Computed values

ruthenium metal (P6$_3$/mmc, hexagonal), solute element Co at the (0001)-oriented free surface, unreconstructed vicinal (01-19) surface with alternating A and B steps, mean terrace width 10.5 Å, Co substituting for an edge Ru atom of the close-packed B step (triangular microfacet), one Co per 8.1 Å of step length by LDA on rescaled PBEsol geometries → Co magnetic moment 0.9 μB